Simulation summary

## wurtzite AlN (P6_3mc), complex formed by substitutional Si on the Al site and a N monovacancy, charge -1, Cs symmetry, local vibrational mode: the highest of 2, mostly of atoms other than the defect's Si, in a phonon gap
r²SCAN results
remark: its lab check passed, but had no case like this
harmonic frequency: 602 1/cm
wavenumber ν̃ in the harmonic approximation (Si-30 replacing Si-28 on the defect's Si site): 601 1/cm
harmonic LVM frequency for ¹⁵N instead of ¹⁴N at one nitrogen located 1.86 Å from the defect silicon: 598 1/cm

## amorphous InZnO_x (In/Zn = 2/1), Zn atom (bonded to 4 O; 2.61 Å from the defect) at interstitial H (charge -1; as a hydroxyl; nearest metals In at 2.4 Å, In at 2.5 Å, Zn at 2.6 Å, In at 2.7 Å and In at 2.8 Å)
LAK on r2SCAN geometries results
remark: such values missed their lab check; a learned potential made the glass; it may ionize in a larger cell; metals trap two of the electrons, and in HSE06 such forms are almost never as stable as charge +1; includes a lasting rearrangement of the glass
C_Q(⁶⁷Zn): 26.2 MHz

## AlCl2 adsorbed on AlCl-precovered Ir(111) with 4.8 AlCl per nm², 1.03 nm² of surface per periodic cell
rev-vdW-DF2 results
Bader charge on the adsorbate (net): 0.61 e
Δφ on adsorption: 0.36 eV
ω_max of the adsorbate (harmonic): 459 1/cm

## Hf0.5Zr0.5O2:Ga,P (6.25 and 6.25 cat%, respectively) in the monoclinic P21/c phase, no applied stress, one SQS realization with cell contents Hf14Zr14Ga2P2O64
r2SCAN+rVV10 results
mean Born effective charge on Ga atoms: 3.54 e
mean Born effective charge on Hf atoms: 5.18 e
mean Born effective charge on Zr atoms: 5.21 e
mean Born effective charge on P atoms: 4.04 e
mean Born effective charge on O atoms: -2.51 e

## Mg at the coincidence interface of Rh(111) with bcc Ta(110), most stable site, one solute atom per 0.75 nm², matched at 6:5 surface cells, rotated by 19.5°, Ta strained by -0.4% and -2.4%
r²SCAN results
remark: an idealized interface, with no sites tried inside the Ta
smallest Mg-Rh spacing around the Mg solute: 2.68 Å
QTAIM charge of the Mg solute: 1.61 e
Voronoi volume of the Mg solute: 14.3 Å3

## otherwise H-terminated Si(001)-2×1, band of the bend of GeH bonded to Ge and two Si (2 modes per cell) at the reacting site after the step AsH3(g) → AsH2* + H* (at the two atoms of one dimer (bare Ge and bare Ge)), cell covering 2.4 square nanometres
PBEsol results
remark: not checked against measurements; the product may have lower forms
IR intensity per cell with the field normal to the surface: 0.2 km/mol

## Co (P63/mmc), in shear on (0001) along [2-1-10], other stresses relaxed
PBEsol results
length of the most stretched Co–Co bond at 0% shear strain: 2.440 Å
length of the most stretched Co–Co bond at 1.4% shear strain: 2.454 Å
length of the most stretched Co–Co bond at 3.5% shear strain: 2.478 Å
length of the most stretched Co–Co bond at 7% shear strain: 2.524 Å
length of the most stretched Co–Co bond at 10.5% shear strain: 2.576 Å

## hexagonal La2O3, complex formed by substitutional F on the O site and substitutional Zr on the La site, charge 0, on the O site with 6 La at 2.73 Å, atom: F with 5 La at 2.62 to 2.91 Å, 6 O at 2.95 to 3.20 Å and 1 Zr at 3.34 Å, part of the defect
r²SCAN results
ground-state Bader charge of F: -0.86 e